DFT results

* MgY2ScO [P4/mmm]: SevenNet-0 (machine-learned potential) volume 21.0 Å^3/atom
* RuPt2Al4 [R-3m]: PBEsol volume 15.0 Å^3/atom
* V2Mn [I4/mmm], -0.5% biaxial strain in the (110) plane: optB88-vdW volume 12.1 Å^3/atom
* Sr4SiGeO8 [F222]: B3LYP volume 16.0 Å^3/atom
* Sr2As [I4/mmm]: GAM volume 35.2 Å^3/atom
* NbWMo2 [F-43m]: r2SCAN volume 16.2 Å^3/atom
* Sc3ZnAl2 [P4/mmm], +3% (110) biaxial strain: r2SCAN volume 19.9 Å^3/atom
* TiTaMo3 [Fmm2]: EAM (force field) volume 16.4 Å^3/atom